First-principles data

Calculations on LiNbO3-type TaLiO3 with PBE0@PBE yield a calculated band gap of 6.3 eV. When it is measured, the band gap is 4.6 eV.